formula, space group, method, refractive index
KSnAs, P63mc, "r²SCAN, of the electrons alone", 2.969